Simulation summary

crystal & theory & Hill shear modulus [GPa] & Young's modulus (Voigt–Reuss–Hill average) [GPa] & C11 [GPa] & C12 [GPa] & C44 [GPa] & isotropic Poisson ratio (VRH) \\
\hline
Sc$_2$ZnO$_4$ spinel & rigid-ion Morse (force field) & 75.79 & 197.6 & 251.8 & 125.5 & 85.57 & 0.303 \\